Ti$_2$N$_2$O in Cmc2$_1$; DFT-PBE; softest optical mode frequency at q = 0 (negative if unstable) 114.1 cm⁻¹